{"formula": "4H-SiC", "sg": "P63mc", "case": "P on C's site next to a vacancy of Si, on the hexagonal site of Si and the quasi-cubic site of C, net spin 1 μB at charge 0 and 0 μB at charge -1", "xc": "DD-r²SCAN", "remark": "the same atoms are lower as another defect; the spin is unsure; it has rearranged away from the named sites", "transition level above valence band (0/-1) [eV]": 3.25, "transition level below conduction band (0/-1) [eV]": 0.25}
{"formula": "amorphous multicomponent oxide with In, Ga and Zn cations in a mole ratio of 1:1:2", "case": "In atom (with a share of the trapped electrons; neighbours O at 2.10, 2.10, 2.19 and 2.21 Å; nearest metal In at 2.78 Å; 2.6 Å from the defect) at an O vacancy holding one H (charge -1; as H on metal; the missing O was bonded to 3 In and 1 Zn; nearest metals Zn at 1.9 Å, In at 2.2 Å, In at 2.6 Å, In at 3.1 Å and Zn at 3.7 Å)", "xc": "r²SCAN ΔSCF", "remark": "not checked against measurements; a learned potential made the glass; metals trap two of the electrons, and in HSE06 such forms are almost never as stable as charge +1; includes a lasting rearrangement of the glass; without the cell's charged background, about 0.2 eV higher per unit of positive charge", "core-level In 3d binding-energy shift (relative to its element's mean in the defect-free film) [eV]": -0.01}
{"formula": "the gas-phase oxidative addition MoCp2 + NH3 → MoH(NH2)Cp2", "xc": "transition-state theory with Eckart tunneling on PBE0-D3(BJ)//ωB97X-D3(BJ)", "remark": "the same calculation in ωB97M-V missed its lab check on rates; needs a change of spin, so may be far slower; may be far slower at low pressure", "log10 of the rate constant in cm³ molecule⁻¹ s⁻¹ (100 °C, singlet path, high-pressure limit)": -23.7, "log10 of the rate constant in cm³ molecule⁻¹ s⁻¹ (200 °C, singlet path, high-pressure limit)": -21.8, "log10 of the rate constant in cm³ molecule⁻¹ s⁻¹ (300 °C, singlet path, high-pressure limit)": -20.4, "log10 of the rate constant in cm³ molecule⁻¹ s⁻¹ (400 °C, singlet path, high-pressure limit)": -19.4}
{"formula": "polar orthorhombic (Pca2_1) HfO2, Sc on 6.25% of cation sites, compensating O vacancies on 1.56% of O sites, uncompensated O vacancies on 3.12% of O sites", "case": "stress-free, one quasi-random Hf30Sc2O61 cell, single domain, axis 1 the long one and 3 along the polarization as counted from fluorite", "xc": "DFT-HSE06", "remark": "not checked against measurements", "piezoelectric constant e33 [C/m²]": -1.36, "piezoelectric constant e31 [C/m²]": -1.60, "piezoelectric constant e32 [C/m²]": -1.25, "piezoelectric constant e15 [C/m²]": -0.28, "piezoelectric constant e24 [C/m²]": 0.50}
{"formula": "amorphous multicomponent oxide with In, Ga and Zn cations in a mole ratio of 10:1:1", "case": "O atom (neighbours In at 2.08 Å (which has 5 O), In at 2.20 Å (5 O), In at 2.27 Å (6 O)), defect-free, quenched sample 1, 1 eV broadening, energy scale calibrated to ZnO's measured peak", "xc": "r²SCAN with a full core hole", "remark": "not checked against measurements; a learned potential made the glass", "peak cross-section of the O K-edge absorption (1st of 4 peaks) [Mb]": 1.07, "peak cross-section of the O K-edge absorption (2nd of 4 peaks) [Mb]": 0.66, "peak cross-section of the O K-edge absorption (3rd of 4 peaks) [Mb]": 0.45, "peak cross-section of the O K-edge absorption (4th of 4 peaks) [Mb]": 0.38}
{"formula": "amorphous Al2O3 with 7.2 OH per nm²", "case": "Mo(CO)6 adsorbed on a full inhibitor layer of trichloro(propyl)silane (bound by Si(nPr)Cl3 + H* → SiC3H7Cl2* + HCl; 2.7 per nm²), 1.11 nm² cell", "xc": "r²SCAN+rVV10", "remark": "not checked against measurements; one patch of a glass that a learned potential made; the slab has a lower form", "molecular adsorption energy (negative if bound) [eV]": -0.72}
{"formula": "reaction CH3C(O)OOH + SiH4 → CH3COOH + SiH3(OH) in aqueous solution", "case": "undissociated molecules at 1 mol/L in pure water, no explicit solvent", "xc": "r²SCAN-D4/SMD//B3LYP-D4", "remark": "checked against only a few measurements", "Gibbs energy of reaction at 25 °C [kJ/mol]": -402.0}
{"formula": "reduced-density amorphous InGaZnO4 (ρ = 5.24 g cm⁻³)", "case": "O atom (bonded to 1 In and 2 Ga; to 1 In, 2 Ga and 1 Zn without the defect; 3.29 Å from the defect) at an O vacancy holding one H (charge +1; as H on metal; the missing O was bonded to 1 In, 1 Ga and 1 Zn; nearest metals In at 2.1 Å, Zn at 2.4 Å, Ga at 3.3 Å, In at 3.5 Å and Zn at 3.7 Å)", "xc": "DFT-r2SCAN", "remark": "not checked against measurements; a learned potential made the glass; includes a lasting rearrangement of the glass; without the cell's charged background, about 0.2 eV higher per unit of positive charge; with the core hole its sign may differ", "initial-state O 1s binding-energy shift (relative to its element's mean in the defect-free film) [eV]": -0.11, "initial-state O 1s binding-energy shift (relative to the same atom without the defect) [eV]": -0.14}
{"formula": "hydroxylated (101) face of α-cristobalite SiO2 with 4.9 OH nm⁻² present as single silanols", "case": "band of the skeletal bend at N bonded to two C and Hf (mixed with the Hf-N stretch of N bonded to two C and Hf; rock of CH3 bonded to N; one mode per cell) at the reacting site after the step O-H* + HfCp(NMe2)3 → O-Hf(C5H5)(NMe2)2* + HNMe2, 1.6 nm² cell", "xc": "rev-vdW-DF2", "remark": "such values missed their lab check in r2SCAN+rVV10; the product may have lower forms", "harmonic wavenumber [cm-1]": 479}
{"formula": "cubic AsIn", "sg": "No. 216", "case": "shifted (110) APB, after sliding sideways from the ideal structure", "xc": "HSE06 on r²SCAN geometries", "remark": "not checked against measurements", "fault energy [mJ/m²]": 495}
{"formula": "the aqueous cleavage of the Si-O bond of Si(OH)3-OSi(OH)3 (a cluster model of SiO2) by acid hydrolysis with H3O⁺", "case": "no further explicit waters, etchant at 1 mol/L, associative path", "xc": "ωB97M-V/C-PCM//B3LYP-D4", "remark": "this method missed its lab check; with so few waters the separated reactants lie too high, so the etchant seems too reactive", "Gibbs energy barrier at 25 °C (largest rise from the reactants or any minimum reached first) [kJ/mol]": 78.4, "log10 of the Eyring rate per bond in s⁻¹ (25 °C, 1 mol/L of etchant)": -0.9}
{"formula": "CH3C(CH3)OH* → CH3C(CH3)O* + H* on Ru(0001)", "xc": "RPBE//rev-vdW-DF2", "remark": "not checked against measurements", "reaction energy (each species adsorbed separately) [eV]": -0.44}